First-principles data

rev-vdW-DF2 gives CHC(O)CO on the (111) surface of copper a shortest C–Cu bond length between adsorbate and surface of 1.99 Å, a d_C–H of the adsorbed species of 1.11 Å, a maximum C-C bond length within the adsorbate of 1.61 Å and a longest carbon-oxygen bond length in the adsorbate of 1.21 Å.